LaPdAl [P-6m2]
functional: PBEsol
lowest zone-centre optic mode frequency (negative when imaginary): 98.50 cm⁻¹

Al2B2AsP3 [Pm]
functional: r²SCAN
lowest zone-centre optic mode frequency (negative when imaginary): 113.0 cm⁻¹

BeO [P42/mnm], -1% uniaxial strain along [110]
functional: PBEsol
lowest zone-centre optic mode frequency (negative when imaginary): 178.0 cm⁻¹

Bi2Co2VTi [P-4m2], lattice parameters set to TiVCo2Sb2 values
functional: r²SCAN
lowest zone-centre optic mode frequency (negative when imaginary): 62.44 cm⁻¹

RbBrF [I4/mmm]
functional: HSE06
lowest zone-centre optic mode frequency (negative when imaginary): 44.95 cm⁻¹

In8P7As [F-43m]
functional: GFN1-xTB (tight binding)
lowest zone-centre optic mode frequency (negative when imaginary): 37.48 cm⁻¹

NiMo2 [I4/mcm], lattice parameters set to Ta2Ni values
functional: HSE06
lowest zone-centre optic mode frequency (negative when imaginary): 97.71 cm⁻¹

Ge2STe [Cm], (100) in-plane biaxial strain of +0.5%
functional: PBEsol
lowest zone-centre optic mode frequency (negative when imaginary): 53.70 cm⁻¹

Sc4AsP2Te [Cmmm]
functional: r²SCAN
lowest zone-centre optic mode frequency (negative when imaginary): 108.8 cm⁻¹

MnCaF6 [R-3]
functional: PBEsol
remark: doubtful: two programs disagree under PBEsol
lowest zone-centre optic mode frequency (negative when imaginary): 76.16 cm⁻¹

AgLaMg2 [F-43m]
functional: optPBE-vdW
lowest zone-centre optic mode frequency (negative when imaginary): 85.71 cm⁻¹

CdCu2SiSTe2Se [Cm]
functional: HSE06
lowest zone-centre optic mode frequency (negative when imaginary): 45.57 cm⁻¹

Sn2Na2O5 [C2/m]
functional: PBEsol
lowest zone-centre optic mode frequency (negative when imaginary): -96.60 cm⁻¹

AgCuIn2Se4 [I-4]
functional: optPBE-vdW
lowest zone-centre optic mode frequency (negative when imaginary): 32.51 cm⁻¹

VCsTe3 [C2221]
functional: PBEsol
lowest zone-centre optic mode frequency (negative when imaginary): 36.23 cm⁻¹

MoHfGe [Pnma], (010) biaxial strain, ε_∥ = +1%, ε_⊥ = 0
functional: PBEsol
lowest zone-centre optic mode frequency (negative when imaginary): 79.80 cm⁻¹